Simulation summary

We ran r2SCAN+rVV10 on an S atom (bonded to 3 O and C) of intact adsorbed MeSO3H on clean Co(0001) (coverage 1.19 per nm²) (remark: at best metastable, as a reacted form is lower) and found that its smallest bond length d(S–O) is 1.42 Å, its largest bonded S–O distance is 1.57 Å, its length of the S–C bond is 1.76 Å and its vertical position with respect to the top non-H surface atom prior to adsorption is 3.4 Å.